Calculated properties

1. V_S–H pair near the amorphous Al2O3/1L MoS2 heterointerface, z = 1.5 Å into the MoS2 monolayer, with z = 0 at interface 1: HSE06+D3(BJ) (remark: one site in one model; the passivant doesn't stay bonded at the defect; its depth differs with its charge; not checked against measurements) binding energy (positive if bound) relative to interstitial H 1.0 Å into the amorphous Al2O3 (Fermi level at the VBM of monolayer MoS2) -0.92 eV